First-principles data

According to r2SCAN, from the Fermi surface, Zn$_4$Y$_3$CsTe$_2$ (P$\bar{6}$m2, hexagonal) has a mean plasma frequency of 2.04 eV. At the r2SCAN, from the Fermi surface level, Pb$_3$TlPt$_3$Cs (R$\bar{3}$m, rhombohedral) shows a mean plasma frequency of 2.72 eV. At the r2SCAN, from the Fermi surface level, Pt$_2$AcSrP$_2$ (P2$_1$, monoclinic) shows a mean plasma frequency of 2.49 eV. At the r2SCAN+rVV10, from the Fermi surface level, AlGa$_3$ (Cm, monoclinic) shows a mean plasma frequency of 4.40 eV.